Computed values

AlBN₂ (Amm2, no. 38) by rVV10 (remark: doubtful: the cell and its end members may not have kept one structure) => BN–AlN mixing energy (P6̄m2 endmembers as reference) 200.9 meV per atom
Al₂BN₃ (Amm2, no. 38) by DFT-r2SCAN (remark: doubtful: it includes the strain energy of another functional's geometry) => BN–AlN mixing energy (P6̄m2 endmembers as reference) 118.8 meV per atom
AlB₅N₆ (P6̄2m, no. 189) by rVV10 (remark: doubtful: the cell and its end members may not have kept one structure) => BN–AlN mixing energy (P6̄m2 endmembers as reference) 155.1 meV per atom
Al₃BN₄ (P6̄m2, no. 187) by rVV10 (remark: doubtful: the cell and its end members may not have kept one structure) => BN–AlN mixing energy (P6̄m2 endmembers as reference) 433.3 meV per atom